Computed values

* Ni3 Sb1 in #194: MACE-MPA-0 (machine-learned potential) highest zone-centre vibration of the computed cell 219.5 cm⁻¹
* Be3 Se5 Te1 Zn3 in #8: PBEsol (remark: doubtful: it relaxed to a cell whose proportions differ from the given one's by over 8%) theoretical band gap 1.9 eV
* Ge2 La2 Nb1 Ti1 in #115, under biaxial strain of +1% in the (001) plane: HSE06 volume 24 Å³ per atom
* Hf2NbRh6Zn3 in Immm, -0.75% uniaxial strain along [010]: PBEsol lowest optical phonon at the zone centre (negative if imaginary) 72.95 cm⁻¹